At the HSE06 on r2SCAN geometries level, decohesion between adjacent (111) planes in cubic strontium fluoride (Fm-3m, no. 225) (fluorite-type structure, cut between atomic planes 1.67 Å apart, with F outermost on both sides) (remark: not checked against measurements) shows an ideal work of separation to form two surfaces relaxed with (1×1) periodicity of 0.723 J m⁻².
According to LAK on r2SCAN geometries, an O atom (bonded to 2 In and 1 Ga; 3.74 Å from the defect) at an O vacancy (charge +2; the missing O was bonded to 4 In; nearest metals In at 2.0 Å, In at 2.3 Å, In at 2.3 Å, In at 2.4 Å and Ga at 3.8 Å) in amorphous InGaZnO_x (In/Ga/Zn molar ratio 2/3/1) (remark: such values missed their lab check; a learned potential made the glass; includes a lasting rearrangement of the glass) has a ¹⁷O quadrupole coupling constant (C_Q) of 5.68 MHz.
At the HSE06 level, a F–Y defect pair (FO–YGe) in alpha-quartz germanium dioxide (in its lowest form at each charge) (remark: not checked against measurements) shows a defect relaxation volume in charge state +1 at EF = E_VBM of 13.9 Å^3 and a relaxation volume of the defect with charge +1, electron chemical potential at the CBM of 22.8 Å^3.
At the PBEsol on r2SCAN geometries level, interstitial Rh in amorphous MgAl2O4 (charge +3, Fermi level at mid-gap, mean over cells' lowest sites) (remark: not checked against measurements; a learned potential made the glass) shows a heat of solution relative to bulk Rh of 4.75 eV and an insertion energy relative to an isolated Rh atom of -1.93 eV.
At the rev-vdW-DF2 level, the reaction 1/3 [CuCl]3(g) + 1/2 chd(g) → Cu(s) + 1/2 C6H6(g) + HCl(g) (chd: 1,3-cyclohexadiene) (remark: this method missed its lab check, putting depositions too far uphill) shows a ΔE_elec of reaction of -0.33 eV, a Gibbs free energy of reaction at 200 °C and 1 bar partial pressure of each gas of -0.76 eV, a Gibbs free energy of reaction at 300 °C and 1 bar partial pressure of each gas of -0.83 eV and a Gibbs free energy of reaction at 400 °C and 1 bar partial pressure of each gas of -0.90 eV.
According to LAK ΔSCF on r2SCAN geometries, an O atom (of a hydroxyl; neighbours Ga at 1.96 Å (which has 5 O), In at 2.17 Å (4 O); H at 0.978 Å; 0.98 Å from the defect) at interstitial H (charge -1; as a hydroxyl; nearest metals Ga at 2.4 Å, In at 2.8 Å, Ga at 2.9 Å, Ga at 3.1 Å and Ga at 3.4 Å) in amorphous ternary oxide containing indium and gallium in a mole ratio of 1 to 2 (remark: a learned potential made the glass; metals trap two of the electrons, and in HSE06 such forms are almost never as stable as charge +1; without the cell's charged background, about 0.2 eV higher per unit of positive charge) has a XPS chemical shift ΔEb of the O 1s level relative to its mean in the defect-free film of 0.89 eV.
At the rev-vdW-DF2//r2SCAN+rVV10 level, the reaction 1/2 I2(g) → I(surface) on I/W(110) with 3.5 I atoms nm⁻² adsorbed on the originally clean surface (0.85 nm² cell) (remark: r2SCAN+rVV10 missed its lab check) shows a mean energy of reaction for building up this coverage from zero of -2.48 eV and a mean energy of reaction for raising the coverage from 1.2 per nm² to this value of -2.48 eV.
At the LAK on r2SCAN geometries level, a Zn atom (bonded to 4 O; 3.38 Å from the defect) at an O vacancy with one H 2.6 Å away (charge +1; as H on metal; the missing O was bonded to 1 In and 3 Zn; the metals nearest to the vacant site are Zn at 2.4 Å, Zn at 2.6 Å, Zn at 2.7 Å, In at 2.9 Å and Zn at 3.1 Å) in amorphous ternary oxide containing indium and zinc in a mole ratio of 1 to 5 (remark: such values missed their lab check; a learned potential made the glass; includes a lasting rearrangement of the glass) shows a QCC C_Q for Zn-67 of -21.5 MHz.
According to harmonic transition-state theory on RPBE//rev-vdW-DF2, the decomposition of MoO2Cl* to MoO2* + Cl* over silicon-terminated Mo3Si(110) with preadsorbed oxygen (8.9 atoms/nm²) (1.35 nm² cell) (remark: the surface itself rearranges; the layer rearranges into a higher form than its reference, and a lower one may exist; the layer has a lower arrangement that the search missed) has a log10 k_fwd (s⁻¹) at 200 °C of 0.7, a log10 k_fwd (s⁻¹) at 300 °C of 2.7 and a log10 k_fwd (s⁻¹) at 400 °C of 4.1.
According to r²SCAN, a V_O filled by one H in amorphous In-Ta-O, In:Ta = 5:1 (charge 0, with H bonded to In at 1.86 Å, Ta at 2.07 Å, and 2.48 Å from the nearest O) (remark: a learned potential made the glass) has a Bader charge of H of -0.51 e.
According to optB88-vdW//rev-vdW-DF2, the reaction Ti(CH3)2Cp2* → Ti(CH2)(CH3)Cp2* + H* on Si-terminated C54-TiSi2(111) precovered with 2.8 (Cp) per nm² (1.82 nm² cell) (remark: the same calculation in rev-vdW-DF2 missed its lab check on clean surfaces' barriers; the layer rearranges into a higher form than its reference, and a lower one may exist) has an intrinsic activation energy of the surface step, from the adsorbed reactant of 1.07 eV and a coverage-induced shift of the transition-state energy from its clean-surface value, both relative to the gas phase of 0.29 eV.
At the LAK on r2SCAN geometries level, a Ga atom (bonded to 4 O; 3.30 Å from the defect) at interstitial H (charge -1; as a hydroxyl; nearest metals Zn at 2.4 Å, Zn at 2.4 Å, Zn at 2.7 Å, Zn at 2.9 Å and Ga at 3.3 Å) in amorphous ternary oxide containing gallium and zinc in a mole ratio of 1 to 2 (remark: such values missed their lab check; a learned potential made the glass; metals trap two of the electrons, and in HSE06 such forms are almost never as stable as charge +1; includes a lasting rearrangement of the glass; the sign means little, as η is near 1) shows a ⁷¹Ga NMR quadrupolar coupling parameter C_Q of -6.5 MHz.